Q: What does vdW-DF3-opt2 give for the (010) surface of La5FeAg2 [Pbam] (12.2 Å film)?
A: The calculated band gap is 0.00 eV.

Q: What does r²SCAN give for a neutral Ge-on-Al antisite defect in Co6AlGe [P4/mmm, no. 123] (32-atom supercell)?
A: The density of states within about 0.4 eV of the Fermi level is 0.598 states/eV per atom, the spin polarisation near the Fermi level is -46.97 %, the net spin moment of the cell is 35.99 μB and the largest spin moment on one atom is 1.893 μB.